Computed values

rev-vdW-DF2 gives the band of the O-H stretch of weakly hydrogen-bonded OH bonded to Hf and Si (one mode per cell) at the reacting site after the step (O)2HfCl2* + H2O → (O)2HfCl(OH)* + HCl (earlier: HfCl4 binds at O-H and loses Cl as HCl, then the grafted group loses Cl as HCl to another O-H) on amorphous SiO2 with 4.1 OH per nm² (1.5 nm² cell) (remark: such values missed their lab check in r2SCAN+rVV10; one small patch, and a learned potential made the glass; the product may have lower forms) a harmonic wavenumber of 3505 cm^-1.